Computed values

| Compound | Symmetry | Case | Method | Remark | Result |
|---|---|---|---|---|---|
| cubic perovskite thallium manganese chloride | Pm-3m | In_Mn, 1/6 substitution | PBEsol+DMFT | - | largest screened d-shell local moment in the paramagnetic phase 4.850 μB; largest unscreened (instantaneous) d-shell local moment 4.865 μB |
| ilmenite-type nickel titanate | - | Mo_Ti, 25% Mo-doped | MS1 | not the ground state; doubtful | total spin moment ms of the cell 6 μB; maximum local spin moment 1.655 μB |